Computed values

Crystal	System	Method	Height between the outermost atoms [Å]	Shortest distance from Ca to its first shell of neighbours [Å]	Longest distance from Ca to its first shell of neighbours [Å]
CaH2O2	sheet, +1.5% biaxial strain in its plane	DFT (PBE)	4.180	2.404	2.404